When a neutral vacancy on the Cs sublattice (V_Cs) in CsFeSe2 in Immm (32 atoms/cell) is calculated with DFT (PBE), the average DOS within approximately ±0.4 eV of the Fermi level is 0.564 states/eV per atom, the cell spin magnetic moment is 22.05 Bohr magnetons and the maximum spin magnetic moment on a single atom is 2.376 Bohr magnetons.
We ran DFT (PBEsol) on a neutral vacancy on the W sublattice (V_W) in hexagonal CW (36 atoms/cell) and found that its average DOS within approximately ±0.4 eV of the Fermi level is 0.257 states/eV per atom.
When an O substitutional on S (O_S) in PbS2Ta in P63/mmc (25% O doping) is calculated with DFT (PBE), the average DOS within approximately ±0.4 eV of the Fermi level is 0.326 states/eV per atom.
When an Y substitutional on Zr (Y_Zr) in cubic Laves phase Ni2Zr (on 1 of 8 sublattice sites) is calculated with DFT (PBE), the average DOS within approximately ±0.4 eV of the Fermi level is 1.013 states/eV per atom.
When a neutral Fe-on-Ni antisite in FeNiB2 in Amm2 (24-atom cell) is calculated with DFT (PBEsol), the average DOS within approximately ±0.4 eV of the Fermi level is 0.474 states/eV per atom, the electron spin polarization in an energy window around EF is -10.95 %, the cell spin magnetic moment is 4.414 Bohr magnetons and the maximum spin magnetic moment on a single atom is 0.865 Bohr magnetons.
When a Hf substitutional on Ti (Hf_Ti) in N5Nb3Ti2 in P-6m2 (25% Hf doping) is calculated with PBE+SOC, the average DOS within approximately ±0.4 eV of the Fermi level is 0.420 states/eV per atom.
We ran RPBE on a neutral vacancy on the Y sublattice (V_Y) in Ga2Y in P6/mmm (24 atoms/cell) and found that its average DOS within approximately ±0.4 eV of the Fermi level is 0.472 states/eV per atom.
We ran DFT (PBE) on NbO3Sr in R-3m and found that its average DOS within approximately ±0.4 eV of the Fermi level is 0.236 states/eV per atom.